DFT results

Compound, Symmetry, System, Theory, Remark, Result, experimental value
Fe7 Pd6 Pt1, "P4/mmm, #123", -, SevenNet-l3i5 (machine-learned potential), -, K_0 157 GPa, -
Al2NP, P3m1, -, r²SCAN, -, atomic volume 15 Å^3/atom, -
rutile (TiO₂), -, -, GFN1-xTB (tight binding), -, harmonic mean of the directional hole effective masses 0.850 m0, "TiO2 (anatase, I41/amd): hole mass = 0.8 m_e"
Ag, -, -, LDA, -, K_0 135 GPa, "bulk modulus = 100 GPa (fcc, commercial purity)"
YSc4GaN6, C2, -, GGA-PBEsol, doubtful, electron band mass 0.28 m0, -
Cu1 Mg2, "P6₂22, #180", -, LDA, -, average DOS within approximately ±0.4 eV of the Fermi level 0.332 states/eV per atom, -
Au1 Bi1 Cl4, "Cmmm, #65", -, PBE0@PBE, -, calculated energy gap 2.7 eV, -
Ge1 Pd2 Pt2 V1, "Pmmm, #47", -, GGA-PBEsol, -, atomic volume 16 Å^3/atom, -
Cd1 O8 W2 Zn1, "P2, #3", "(100) in-plane biaxial strain of +1.6%, no out-of-plane cell relaxation", GGA-PBEsol, -, calculated energy gap 2.9 eV, -
Mn1 Se3 Sn1, "R3, #146", +2% axial strain along [0001] at fixed cross-section, GGA-PBE, -, net magnetization 0.7 Bohr magnetons per atom, -
Co1 Fe1, "P6̄m2, #187", at the lattice parameters of TiCo, GGA-PBEsol, doubtful, net magnetization 2.2 Bohr magnetons per atom, unstrained Co1 Fe1 (Pm-3m): saturation moment per atom = 2.4 μB (nearly complete atomic order)
antifluorite Rb₂Te, "Fm3̄m, #225", -, CHGNet 0.3.0 (machine-learned potential), -, polycrystalline longitudinal sound velocity 2.079 km s⁻¹; polycrystalline transverse sound velocity 1.005 km s⁻¹; Debye temperature from elastic constants 89.45 K, -